First-principles data

When Ag3SeO3F3 (R3) is calculated with AM05, the electronic density of states near the Fermi level (within about 0.2 eV) is 0.841 states/eV per atom. When Au5Ag4Sb (P3m1) (8 GPa) is calculated with optB88-vdW, the electronic density of states near the Fermi level (within about 0.2 eV) is 0.257 states/eV per atom. When NiAs-type NbS ([11-20] axis strained uniaxially by -0.75%) is calculated with LDA, the electronic density of states near the Fermi level (within about 0.2 eV) is 0.687 states/eV per atom and the average electron speed at the Fermi level is 5.058 10⁵ m/s. We ran vdW-DF-cx on SrPd2In (Pmma) and found that its electronic density of states near the Fermi level (within about 0.2 eV) is 0.400 states/eV per atom. When MoReS4 (P-6m2) is calculated with r²SCAN+rVV10, the electronic density of states near the Fermi level (within about 0.2 eV) is 0.426 states/eV per atom, the spin polarization near the Fermi level is 59.24 % and the max. atomic spin moment ms is 0.753 μB. We ran r2SCAN on Fe6InGe (P4/mmm) and found that its electronic density of states near the Fermi level (within about 0.2 eV) is 0.474 states/eV per atom, its spin polarization near the Fermi level is -8.92 % and its max. atomic spin moment ms is 2.735 μB. When Y4SnTe4 (C2/m) (-0.75% (100) biaxial strain) is calculated with AM05, the electronic density of states near the Fermi level (within about 0.2 eV) is 0.134 states/eV per atom. We ran TPSS on L12 TiIr3 (Pm-3m) (8 GPa) and found that its electronic density of states near the Fermi level (within about 0.2 eV) is 0.659 states/eV per atom and its average electron speed at the Fermi level is 4.890 10⁵ m/s.